Calculated properties

We ran PBEsol on SrSiV2O8 (#164) (remark: doubtful: the cell's symmetry or starting geometry may have kept it from a lower structure) and found that its effective mass of electrons is 3.44 m_0. We ran MGGAC on yttrium oxychloride (#59) and found that its calculated lowest direct bandgap is 6.059 eV. We ran PBEsol+DMFT on NbMn2S6 (#12) and found that its largest paramagnetic-state d-shell local moment at long times is 3.152 μB and its maximum equal-time d-shell moment is 3.404 μB. When FeTi2S4 (#227) (under 4 GPa pressure) is calculated with optB88-vdW, the magnetic moment is 0.00 Bohr magnetons per atom. When germyl chloride (#36) is calculated with DD-RSH-CAM, the calculated lowest direct bandgap is 8.478 eV. When AlB2-type hafnium diboride (under uniaxial strain of +3% in the [0001] direction, other dimensions fixed) is calculated with CHGNet 0.3.0 (machine-learned potential) (remark: without LO-TO splitting), the maximum zone-center phonon frequency (no LO-TO splitting) is 629 cm-1. We ran HSE06 on pyrite platinum pernitride (biaxially strained by -1.6% in the (001) plane) and found that its calculated lowest direct bandgap is 3.014 eV, its strain energy is 14.37 meV/atom and its average in-plane stress (tensile positive) is -16.39 GPa. We ran LDA on ZnHfO3 (R-3) (remark: doubtful) and found that its mh* (harmonic average over directions) is 1.592 m_0. When La3TiAl2O9 (#164) (biaxially strained by +3% in the (11-20) plane) is calculated with HSE06, the largest atomic spin magnetic moment is 0.819 μB. We ran HSE06+D3(BJ) on HfZr2S3Se3 (R3) (-1% uniaxial strain along [11-20]) and found that its calculated lowest direct bandgap is 2.061 eV. We ran PET-OMAD-S (machine-learned potential) on Cs2TaSBr5 (I4mm) and found that its lowest zone-centre optic mode frequency (negative when imaginary) is 32.39 cm-1. We ran HSE06 on Ba2IrO4 (#139) (biaxially strained by -0.8% in the (100) plane) and found that its average DOS within approximately ±0.2 eV of the Fermi level is 0.359 states/eV per atom, its strain energy is 0.483 meV/atom and its average in-plane stress (tensile positive) is -0.416 GPa. We ran PBEsol+D3(BJ) on C6H2Br2N2O (#19) and found that its calculated lowest direct bandgap is 2.103 eV. When Cu2SnSiP4 (Aem2) is calculated with r²SCAN, the volume per atom is 19.3 A^3/atom. When In6BAs7 (R3m) is calculated with HSE06 (remark: doubtful: it includes the strain energy of another functional's geometry), the formation energy from the elements is -0.16 eV per atom. We ran SevenNet-l3i5 (machine-learned potential) on ZrMn6GaSi5 (#187) and found that its c44 is 86.16 GPa, its Poisson's ratio (Hill) is 0.261, its longitudinal sound velocity vl (polycrystalline) is 6.929 km/s, its transverse sound velocity vt of the polycrystalline aggregate is 3.940 km/s and its Debye temperature (elastic) is 558.1 K. When Sc2SbSe (#166) (biaxially strained by -2.4% in the (11-20) plane) is calculated with r²SCAN, the volume per atom is 22.2 A^3/atom. We ran r²SCAN on CrPt4Ni3 (#139) (remark: doubtful) and found that its c44 is 128.7 GPa, its orbital moment m_orb of the most strongly magnetic element is 0.013 μB, its Poisson's ratio (Hill) is 0.298, its longitudinal sound velocity vl (polycrystalline) is 4.808 km/s, its transverse sound velocity vt of the polycrystalline aggregate is 2.577 km/s and its Debye temperature (elastic) is 360.8 K. When CrIrTe (#63) (under 6 GPa pressure) is calculated with r²SCAN+rVV10, the average DOS within approximately ±0.2 eV of the Fermi level is 0.376 states/eV per atom. We ran HSE06 on RbYIn2Br6 (#146) and found that its lattice parameter along the a axis is 8.202 Å, its c-axis lattice parameter is 21.10 Å, its calculated density is 3.580 g/cc, its mean NN distance is 2.957 Å, its minimum distance from In to its nearest neighbors is 3.262 Å and its longest center-to-vertex distance in the In coordination polyhedron is 3.471 Å. We ran rSCAN on Pb2Hf2ZrO8 (#12) and found that its calculated lowest direct bandgap is 3.942 eV. We ran PET-OMat-S (machine-learned potential) on hexagonal tantalum diboride and found that its lowest zone-centre optic mode frequency (negative when imaginary) is 394.5 cm-1. We ran r²SCAN on FeAg2 (#62) (remark: doubtful: it includes the strain energy of another functional's geometry) and found that its formation energy from the elements is 0.28 eV per atom. When GaAlPAs (#25) (biaxially strained by +2.25% in the (100) plane) is calculated with LDA, the strain energy is 11.16 meV/atom and the average in-plane stress (tensile positive) is 3.723 GPa.